WMoN2 (P3m1) by r²SCAN -> formation enthalpy -0.17 eV per atom
rhombohedral ZnIn2S4, neutral sulfur vacancy (next to 3 In and 1 Zn), supercell size: 28 atoms, reference: pure elements by rev-vdW-DF2 -> ΔEf 1.82 eV